1. Ca2VN3 (C2/c), (010) surface: r²SCAN (remark: on (010), nearest to Ca and N) r²SCAN barrier height ΔE‡ for dissociating adsorbed NH3 0.20 eV, r2SCAN TS energy for NH3 dissociation relative to the gas-phase molecule and clean surface -0.6 eV, NH3 dissociated-state energy with the fragments next to each other (r2SCAN meta-GGA) -1.45 eV
2. Sr5ZnSn2N2 (P4/mmm), (001) surface: r²SCAN (remark: on the Sr2N side of (001), N next to Sr, H to N and Sr) r²SCAN barrier height ΔE‡ for dissociating adsorbed NH3 0.08 eV, r2SCAN TS energy for NH3 dissociation relative to the gas-phase molecule and clean surface -0.54 eV